W(110), with half a layer of O in threefold hollows (2×1), tetrakis(ethylmethylamido)hafnium adsorbed, 1.13 nm² cell by transition-state theory on optB88-vdW//r²SCAN+rVV10 (remark: not checked against measurements; crowded by its periodic images) => molecular desorption activation energy from the local Arrhenius slope at 250 °C 2.33 eV, decadic logarithm of the molecular desorption rate constant in s⁻¹ at 150 °C -3.7, decadic logarithm of the molecular desorption rate constant in s⁻¹ at 250 °C 1.6, decadic logarithm of the molecular desorption rate constant in s⁻¹ at 350 °C 5.2, decadic logarithm of the molecular desorption rate constant in s⁻¹ at 450 °C 7.8